Simulation summary

a-InGaZnO4 (cooling rate 270 K/ps), O atom (bonded to 1 In and 3 Zn; to 1 In, 1 Ga and 2 Zn without the defect; 2.25 Å from the defect) at an O vacancy (charge +2; the missing O was bonded to 1 In, 1 Ga and 2 Zn; nearest metals Zn at 1.6 Å, In at 2.3 Å, Zn at 2.3 Å, Ga at 2.7 Å and In at 3.4 Å) | HSE06 on r²SCAN geometries (remark: such values missed their lab check; a learned potential made the glass) | electric quadrupole coupling constant C_Q of the O-17 nucleus: 2.20 MHz